[vdW-DF3-opt2] orthorhombic RePS (space group Pmn21, orthorhombic): volume = 15 Å³/atom